galena (PbS) in Fm-3m, B on Pb's site; DD-RSH-CAM; nearest-neighbour B–S distance, charge state +1: 1.82 angstrom; boron displacement from the lattice site in the +1 charge state: 1.41 angstrom